{"compound": "LiAuCs₄As₂", "space_group": "#12", "method": "DFT (PBEsol)", "heat of formation [eV atom⁻¹]": -0.49}
{"compound": "PbHgS₂", "space_group": "#115", "method": "DFT (PBEsol)", "heat of formation [eV atom⁻¹]": -0.22}